Computed values

With rev-vdW-DF2, we obtain for the reaction C6H6* → cyclo[CCHCHCHCHCH]* + H* on Ru/Si-terminated CsCl-type RuSi(110) precovered with 14.4 Si per nm² (0.97 nm² cell) (remark: this method missed its lab check on clean surfaces' barriers) a forward activation barrier from the adsorbed reactant of 1.37 eV and an E_TS − E(gas-phase reactant) of 0.85 eV. Calculations on phosphorus-site tin in GaP (in its lowest form at each charge) with HSE06 (remark: not checked against measurements) yield an Ω_rel at q = 0 of 15.8 Å³, a biaxial strain coefficient of the formation energy, (001) plane, tensile strain positive, charge state q = 0 of -99 meV/%, a strain sensitivity of the defect formation energy under [110] uniaxial tensile stress, signed minimum over orientations (q = 0) of -69 meV/% and a strain sensitivity of the defect formation energy under [110] uniaxial tensile stress, signed maximum over orientations (q = 0) of -28 meV/%.